Computed values

Compound & Symmetry & System & Functional & Computed bandgap [eV] \\
\hline
Sc$_2$GaN$_3$ & No. 71 & - & HSE06 hybrid DFT & 2.00 \\
Li$_4$Cu$_2$GeSb & No. 115 & (100) in-plane biaxial strain of +3.6% & LAK & 0.00 \\